## α-cristobalite SiO2(101) at a single-silanol coverage of 4.9 groups/nm², etch step (*O)SnF3 + HCl(g) → *OH + SnClF3(g) (HCl breaking the last Sn-O back bond; once the site has reacted with 2 HF; Sn in place of the reacting Si atom; the site also has a dative bond to *OH), 1.63 nm² cell
HSE06-D3(BJ)//r2SCAN+rVV10 results
remark: the saddle covers only part of the step
computed thin-slab band gap including surface states at the transition state: 5.72 eV